DFT results

[r2SCAN] YSnSi (space group Cmcm, No. 63): mean Bader charge (Y) = 1.61 e, mean Bader charge (Sn) = -0.53 e, mean Bader charge (Si) = -1.08 e
[r²SCAN+rVV10] Ba2UTe4 (space group Pbam, No. 55): mean Bader charge (Ba) = 1.40 e, mean Bader charge (U) = 1.82 e, mean Bader charge (Te) = -1.16 e
[r2SCAN] La4MgAl (space group C2/m): mean Bader charge (La) = 0.52 e, mean Bader charge (Mg) = -0.57 e, mean Bader charge (Al) = -1.53 e
[r²SCAN+rVV10] Hf4SnTe5 (space group C2/m, No. 12): mean Bader charge (Hf) = 1.66 e, mean Bader charge (Sn) = -1.60 e, mean Bader charge (Te) = -1.00 e
[r2SCAN] LaNiZn4 (space group P-6m2, No. 187): mean Bader charge (La) = 1.37 e, mean Bader charge (Ni) = -0.52 e, mean Bader charge (Zn) = -0.21 e
[r2SCAN] Hg3ZrS2F6 (space group P-3m1, No. 164): mean Bader charge (Hg) = 0.83 e, mean Bader charge (Zr) = 2.88 e, mean Bader charge (S) = -0.37 e, mean Bader charge (F) = -0.77 e
[r2SCAN] Ba6RhCuAu2 (space group R3, No. 146): mean Bader charge (Ba) = 1.00 e, mean Bader charge (Rh) = -1.86 e, mean Bader charge (Cu) = -1.25 e, mean Bader charge (Au) = -1.46 e
[r²SCAN+rVV10] RbNaHfTe3 (space group C2/c, No. 15): mean Bader charge (Rb) = 0.82 e, mean Bader charge (Na) = 0.84 e, mean Bader charge (Hf) = 1.83 e, mean Bader charge (Te) = -1.16 e
[r2SCAN] Zr3ZnAl2 (space group P4/mmm, No. 123): mean Bader charge (Zr) = 0.84 e, mean Bader charge (Zn) = -0.98 e, mean Bader charge (Al) = -0.78 e
[r2SCAN] Be2Sn2AsP3 (space group C2, No. 5): mean Bader charge (Be) = 1.60 e, mean Bader charge (Sn) = 0.96 e, mean Bader charge (As) = -1.14 e, mean Bader charge (P) = -1.32 e
[r2SCAN] MnFe8 (space group I4/mmm): mean Bader charge (Mn) = 0.34 e, mean Bader charge (Fe) = -0.04 e
[r²SCAN+rVV10] FrCeCuTe3 (space group Cmcm, No. 63): mean Bader charge (Fr) = 0.78 e, mean Bader charge (Ce) = 1.67 e, mean Bader charge (Cu) = 0.18 e, mean Bader charge (Te) = -0.88 e
[r2SCAN] Er(IO3)3 (space group P21/c, No. 14): mean Bader charge (Er) = 2.32 e, mean Bader charge (I) = 2.74 e, mean Bader charge (O) = -1.17 e
[r2SCAN] Sr3TiIrO7 (space group I4mm): mean Bader charge (Sr) = 1.61 e, mean Bader charge (Ti) = 2.32 e, mean Bader charge (Ir) = 1.81 e, mean Bader charge (O) = -1.28 e
[r2SCAN] Zr6RuTe2 (space group P-62m): mean Bader charge (Zr) = 0.97 e, mean Bader charge (Ru) = -2.45 e, mean Bader charge (Te) = -1.69 e
[r²SCAN+rVV10] FrTl2Cl3 (space group I4/mmm, No. 139): mean Bader charge (Fr) = 0.86 e, mean Bader charge (Tl) = 0.74 e, mean Bader charge (Cl) = -0.78 e
[r²SCAN+rVV10] TlAg2AsSe4 (space group I222, No. 23): mean Bader charge (Tl) = 0.59 e, mean Bader charge (Ag) = 0.34 e, mean Bader charge (As) = 0.64 e, mean Bader charge (Se) = -0.48 e
[r2SCAN] ZrTa3Nb4 (space group P4/mmm, No. 123): mean Bader charge (Zr) = 0.89 e, mean Bader charge (Ta) = -0.23 e, mean Bader charge (Nb) = -0.05 e
[r2SCAN] SrCaSn2O6 (space group Pmc21, No. 26): mean Bader charge (Sr) = 1.61 e, mean Bader charge (Ca) = 1.62 e, mean Bader charge (Sn) = 2.57 e, mean Bader charge (O) = -1.40 e
[r2SCAN] L12 ScRh3: mean Bader charge (Sc) = 1.61 e, mean Bader charge (Rh) = -0.54 e
[r²SCAN+rVV10] RbLiHfSe3 (space group P21/m, No. 11): mean Bader charge (Rb) = 0.82 e, mean Bader charge (Li) = 0.86 e, mean Bader charge (Hf) = 2.12 e, mean Bader charge (Se) = -1.27 e
[r2SCAN] BaBe2H6 (space group C2/c, No. 15): mean Bader charge (Ba) = 1.54 e, mean Bader charge (Be) = 1.64 e, mean Bader charge (H) = -0.80 e
[r2SCAN] LiAc4CuO8 (space group Cmmm, No. 65): mean Bader charge (Li) = 0.92 e, mean Bader charge (Cu) = 1.14 e, mean Bader charge (Ac) = 2.23 e, mean Bader charge (O) = -1.37 e
[r2SCAN] La5Pd5Ag2 (space group C2/m, No. 12): mean Bader charge (La) = 1.44 e, mean Bader charge (Pd) = -1.18 e, mean Bader charge (Ag) = -0.67 e
[r2SCAN] Ag2TeSeS2 (space group Cc, No. 9): mean Bader charge (Ag) = 0.42 e, mean Bader charge (Te) = 1.07 e, mean Bader charge (Se) = -0.54 e, mean Bader charge (S) = -0.68 e
[r2SCAN] Ba2GdBiO6 (space group C2/m, No. 12): mean Bader charge (Ba) = 1.59 e, mean Bader charge (Gd) = 2.13 e, mean Bader charge (Bi) = 2.59 e, mean Bader charge (O) = -1.32 e
[r2SCAN] Pb2TmSbO6 (space group R-3): mean Bader charge (Pb) = 1.39 e, mean Bader charge (Tm) = 2.22 e, mean Bader charge (Sb) = 3.07 e, mean Bader charge (O) = -1.35 e
[r²SCAN+rVV10] Tl2BiP2S7 (space group C2/c, No. 15): mean Bader charge (Tl) = 0.69 e, mean Bader charge (Bi) = 1.45 e, mean Bader charge (P) = 1.50 e, mean Bader charge (S) = -0.83 e
[r2SCAN] Pb7Cl2F12 (space group P-6, No. 174): mean Bader charge (Pb) = 1.58 e, mean Bader charge (Cl) = -0.73 e, mean Bader charge (F) = -0.80 e
[r2SCAN] Cu12Al3Ge (space group P4/mmm): mean Bader charge (Cu) = -0.39 e, mean Bader charge (Al) = 1.61 e, mean Bader charge (Ge) = -0.13 e
[r²SCAN+rVV10] C16H30Cl4N4O2U (space group P-1, No. 2): mean Bader charge (N) = -1.34 e, mean Bader charge (H) = 0.06 e, mean Bader charge (U) = 2.87 e, mean Bader charge (C) = 0.32 e, mean Bader charge (O) = -0.94 e, mean Bader charge (Cl) = -0.68 e
[r2SCAN] NiRu4Al5 (space group P4/mmm, No. 123): mean Bader charge (Ni) = -1.40 e, mean Bader charge (Ru) = -2.18 e, mean Bader charge (Al) = 2.02 e